Calculated properties

When Ta2Ba2TeO10 (space group Pbca) is calculated with r2SCAN, the bulk modulus B_0 is 85 GPa.
When Bi2LaO4I (space group P4/mmm) is calculated with r2SCAN, the bulk modulus under hydrostatic loading is 60.4 GPa.